{"compound": "Mg2CdZnS4", "space_group": "Cm", "method": "PBE", "orientationally averaged effective hole mass (harmonic average) [m_e]": 0.571}
{"compound": "LaYSc2O6", "space_group": "R32", "system": "at 8 GPa", "method": "r2SCAN", "orientationally averaged effective hole mass (harmonic average) [m_e]": 0.829}
{"compound": "Al2PAs", "space_group": "P3m1, trigonal", "system": "strained +2.4% in shear between [0001] and [1-100]", "method": "PBEsol", "orientationally averaged effective hole mass (harmonic average) [m_e]": 0.347, "E(ε) − E(0) [meV per atom]": 1.294, "τ [GPa]": 0.798}
{"compound": "Na2LiS3", "space_group": "Amm2", "system": "+1% biaxial strain in the (001) plane", "method": "PBEsol", "orientationally averaged effective hole mass (harmonic average) [m_e]": 0.872, "E(ε) − E(0) [meV per atom]": 0.611, "mean in-plane stress (negative in compression) [GPa]": 0.651}
{"compound": "AlB7P8", "space_group": "P-6m2", "method": "PBE+D3(BJ)", "orientationally averaged effective hole mass (harmonic average) [m_e]": 0.465}
{"compound": "In4GaAlP6", "space_group": "Cm, monoclinic", "system": "[100] axis strained uniaxially by +3%", "method": "rVV10", "orientationally averaged effective hole mass (harmonic average) [m_e]": 0.158}
{"compound": "K5NaS3", "space_group": "P-62m, hexagonal", "method": "PBE", "remark": "doubtful", "orientationally averaged effective hole mass (harmonic average) [m_e]": 0.919}
{"compound": "Cs2AgAlF6", "space_group": "Fm-3m, cubic", "method": "rev-vdW-DF2", "remark": "doubtful", "orientationally averaged effective hole mass (harmonic average) [m_e]": 6.541}